Cu2 In1 Sc3 (P4/mmm) by r2SCAN → N(E) within ~0.4 eV of EF 0.732 states/eV per atom, highest Gamma-point phonon wavenumber of the calculated cell 241.9 cm⁻¹